First-principles data

DFT (LDA) gives WTi2VS8 [Cmm2, no. 35] a volume per atom of 17.7 A^3/atom.

PET-OMat-S (machine-learned potential) gives TiNb4Ru5 [P4/mmm, no. 123] a volume per atom of 15.8 A^3/atom.